Simulation summary

crystal; space group; method; result
AgZn2F5; Cmcm, no. 63; r²SCAN + SOC; undoped conductivity over relaxation time (900 K) 0.00017 ×10¹⁸ per Ω m s
BaSn2O3; C2/c, no. 15; r²SCAN + SOC; undoped conductivity over relaxation time (600 K) 2.6e-05 ×10¹⁸ per Ω m s
BaSr2Te3; P-3m1, no. 164; HSE06 + SOC; "undoped conductivity over relaxation time (a, 900 K) 2.4e-05 ×10¹⁸ per Ω m s; undoped conductivity over relaxation time (c, 900 K) 2.3e-05 ×10¹⁸ per Ω m s"
BaIn2As2; P2/m, no. 10; HSE06 + SOC; undoped conductivity over relaxation time (third, 300 K) 9.4e-07 ×10¹⁸ per Ω m s
half-Heusler TiIrSb; F-43m, no. 216; HSE06 + SOC; undoped conductivity over relaxation time (900 K) 0.00094 ×10¹⁸ per Ω m s
ErIr3B2; P6/mmm, no. 191; DFT-HSE06; "undoped conductivity over relaxation time (a, 300 K) 250 ×10¹⁸ per Ω m s; undoped conductivity over relaxation time (a, 600 K) 250 ×10¹⁸ per Ω m s; undoped conductivity over relaxation time (a, 900 K) 240 ×10¹⁸ per Ω m s; undoped conductivity over relaxation time (c, 300 K) 570 ×10¹⁸ per Ω m s; undoped conductivity over relaxation time (c, 600 K) 570 ×10¹⁸ per Ω m s; undoped conductivity over relaxation time (c, 900 K) 590 ×10¹⁸ per Ω m s"
SrCaZnAsP; Cmc21; HSE06 + SOC; undoped conductivity over relaxation time (600 K) 5.2e-06 ×10¹⁸ per Ω m s
Tl2ZrS3; P21/m, no. 11; HSE06 + SOC; undoped conductivity over relaxation time (600 K) 2.1e-05 ×10¹⁸ per Ω m s